First-principles data

Cu2ZnAl2 (space group P2/c), Mg substituting for Zn, 1 in 6
functional: SOGGA
remark: doubtful: it includes the strain energy of another functional's geometry
ΔE_sub: 0.2 eV